| crystal | space group | case | observed | functional | result |
|---|---|---|---|---|---|
| Mg15Cd | P-6m2 | - | - | phonons alone in r²SCAN, at 300 K | electron λ_mfp (300 K, r2SCAN, any SOC correction applied) 20.7 nm; phonon contribution to the electrical resistivity at 300 K at the r2SCAN level, with any spin-orbit coupling (SOC) correction included 6.44 micro-ohm cm |
| K2CdSiO4 | Pca21 | - | - | TASK | calculated electronic band gap 4.8 eV |
| Zn3BeS4 | I-42m | temperature: 300 | - | HSE06 | lattice thermal conductivity along the c axis at 300 K (BTE, HSE06) 19.65 W m-1 K-1 |
| tetragonal BiTe3Y4 | I4/mmm, tetragonal | - | - | r²SCAN+D4 | E_form -1.5 eV per atom |
| trigonal tellurium | P3_121, trigonal | (10-10)-oriented surface | Te (P3121): ionisation energy = 4.9 eV (sum of gap and electron affinity) | r²SCAN+rVV10 | ionization potential (IP) 4.9 eV |
| Sc4RhZn | F-43m | - | - | r²SCAN | density 4.79 g/cm^3; decomposition energy ΔEd (compound minus competing phases) 13 meV atom⁻¹; energy of cohesion 4.33 eV per atom; electronic density of states at the Fermi level N(EF) 0.94 per eV per atom |
| tetragonal Ni15SbZn4 | P4/mmm, tetragonal | - | - | Meep, on r²SCAN | wire-grid polarisation extinction ratio for 193 nm light 16.3 dB; optical transmission through the wire-grid polarizer (WGP) at 193 nm 27 % |
| rhombohedral As4CdGa4S | R3m, rhombohedral | temperature: 300, grain: 20 | - | PBEsol | PBEsol phonon thermal conductivity in the c direction at 300 K from the Boltzmann transport equation 9.95 W m-1 K-1 |